Simulation summary

tetragonal MgTi4Zn5 [P4/mmm]
functional: r²SCAN
cell volume per atom: 15.7 A^3/atom